First-principles data

crystal  space group  system  method  remark  result
W3Se2Te4  P-6m2  -  HSE06  -  calculated smallest direct gap 0.630 eV
In2S5Sn  P1  on the lattice of In2SnSe5  HSE06  -  mean distance to the nearest neighbour 2.409 Å; mean distance from the S site to its first shell of neighbours 2.488 Å
AuGe2Zr  P4/nmm  -  r²SCAN  -  volume 18.1 Å³ per atom
Mn2Ga2Ge  P-3m1  -  SevenNet-0 (machine-learned potential)  -  volume 15.1 Å³ per atom
KAlS2  P-4m2  -  GAM  doubtful: the cell is unstable against strain in DFT  elastic constant C11 85.99 GPa; elastic constant C12 3.96 GPa; elastic constant C13 25.02 GPa; elastic constant C33 86.51 GPa; elastic constant C44 -16.76 GPa
Ta2MoC2Si  I4mm  -  MACE-MPA-0 (machine-learned potential)  -  volume 13.3 Å³ per atom
Mg3STe2  P-3m1  -  PET-OMAD-S (machine-learned potential)  -  elastic constant C44 38.23 GPa; Poisson's ratio (Hill average) 0.254; longitudinal speed of sound in a polycrystal 4.771 km/s; transverse speed of sound in a polycrystal 2.738 km/s; elastic Debye temperature 319.3 K
Ca4O5Zn  I4  -  HISS  -  calculated band gap 5.87 eV